Calculated properties

HSE gives AuCoNa2O4 (No. 6) (at a pressure of 4 GPa) a net magnetic moment μ of 0.00 μB/atom. r²SCAN predicts that hexagonal Co3N (-1.5% biaxial strain parallel to (11-20), zero out-of-plane strain) has a net magnetic moment μ of 0.89 μB/atom. optPBE-vdW predicts that CaMnO2 (No. 123) (ferromagnetic alignment) has a net magnetic moment μ of 0.85 μB/atom. HSE03 predicts that N2TeU2 (No. 164) has a net magnetic moment μ of 0.80 μB/atom.